Simulation summary

r2SCAN+rVV10 gives layered hexagonal phase of ZnO with a strontium cation fraction of 16.7%, constrained to stay flat (stress-free, one quasi-random Zn40Sr8O48 cell) a Bader charge of Zn (average) of 1.28 e, a Bader charge of Sr (average) of 1.54 e and a Bader charge of O (average) of -1.33 e.
r2SCAN gives tellurium substituting for oxygen in β-Ga2O3 (C2/m, no. 12) (on the O site with 3 Ga neighbours at a mean 1.91 Å, net spin 0 μB at charge +2 and 1 μB at charge +1) (remark: a lower electronic state was found; one charge is never the lowest (negative U); from an extrapolated curve; such barriers missed their lab check, and real ones can be far lower) a classical barrier to electron trapping by the defect in charge state +2, from configuration-coordinate curves of 0.00 eV and a ΔEb for e⁻ capture (Marcus), initial charge state +2 of 0.00 eV.
HSE06 predicts that monoclinic (P21/c) Hf0.5Zr0.5O2 with Yb on 18.8% of the cation sites and compensating vacancies on 4.69% of the O sites (stress-free, one quasi-random Hf13Zr13Yb6O61 cell) (remark: not checked against measurements; the monoclinic phase is strongly distorted; 4f levels left out) has a theoretical energy gap (counting any defect levels) of 5.27 eV.
a collision-limit estimate on r2SCAN-D4//PBE0-D3(BJ) predicts that the gas-phase reaction Zr(NMe2)3(OSiH3) → Zr(NMe2)3 + OSiH3 (remark: not checked against measurements) has an upper-limit estimate of log10(k∞ / s⁻¹) at T = 200 °C of -41.3, an upper-limit estimate of log10(k∞ / s⁻¹) at T = 300 °C of -30.8 and an upper-limit estimate of log10(k∞ / s⁻¹) at T = 400 °C of -23.4.
PBEsol on HSE06 geometries gives a phosphorus vacancy defect in ZB InP (charge 0, spin 1/2, about D2d symmetry, nucleus: P with 4 In at 2.56 Å, 6.54 Å from the atom with the most spin, mean of 8 alike) (remark: this charge is never the stable one; a mean over unlike nuclei or directions; the isotropic part lacks core polarization; in a test radical the isotropic part was over 25% off the all-electron value) an A_iso(³¹P) of 21.1 MHz and an anisotropic part of the ³¹P hyperfine tensor, (A∥ − a_iso)/2 of 2.28 MHz.
HSE06 predicts that Cl on O's site in monoclinic ZrO2 (P21/c) (charge 0, spin 1/2, on the O site with 3 Zr at a mean 2.09 Å, about C1 symmetry, nucleus: Zr with 7 O at 2.03 to 2.32 Å, 4.02 Å from the atom with the most spin) has a site spin magnetisation (Voronoi-cell integration) of 0.023 electrons, a local s-channel spin population (PAW-sphere projection) of 0.001 electrons and an integrated d spin density inside the atomic PAW sphere of 0.018 electrons.
harmonic transition-state theory on RPBE//rev-vdW-DF2 predicts that the surface reaction CH2OH_ads → HCHO_ads + H_ads on single-crystal Mo(111) has a log10 of the forward rate constant in s⁻¹ at 200 °C of 9.5, a log10 of the forward rate constant in s⁻¹ at 300 °C of 10.1, a log10 of the forward rate constant in s⁻¹ at 400 °C of 10.6 and a log10 of the reverse rate constant in s⁻¹ at 300 °C, per site at unit coverages of 1.3.
ωB97M(2) with measured sublimation enthalpies predicts that the reaction RuH2(PF3)4(g) + 1/8 chd(g) → Ru(s) + 4 PF3(g) + 3/4 CH4(g) (chd: 1,3-cyclohexadiene) (remark: the same calculation in ωB97M-V missed its lab check) has a heat of reaction at 298 K (ΔH) of 1.81 eV.